Simulation summary

We ran rev-vdW-DF2 on SiH3N(CH3)2(ads) → N(CH3)2(ads) + SiH3(ads) on TaSi2(10-12) (Si termination, I precoverage 6.5 nm⁻²) (1.53 nm² cell) (remark: the surface itself rearranges; the layer rearranges into a higher form than its reference, and a lower one may exist; the search may have missed a lower arrangement of the layer) and found that its dTS(N-Si), breaking bond is 2.37 angstrom, its transition-state imaginary-mode wavenumber with immobile slab atoms, sign dropped is 122 cm⁻¹, its net Bader charge of the adsorbate at the transition state is -0.96 e and its change in forward activation energy on including zero-point energy is 0.00 eV. We ran rev-vdW-DF2 on the reaction SiI2N(C(CH3)(NCH(CH3)2))(CH(CH3)2)* → iPr-amd* + SiI2* on Co/Si-terminated CoSi2(110) (iPr-amd: N,N'-diisopropylacetamidinate) (remark: further bonds break past the saddle) and found that its dTS(N-Si), breaking bond is 2.13 angstrom, its transition-state imaginary-mode wavenumber with immobile slab atoms, sign dropped is 51 cm⁻¹, its net Bader charge of the adsorbate at the transition state is -0.67 e and its change in forward activation energy on including zero-point energy is 0.00 eV.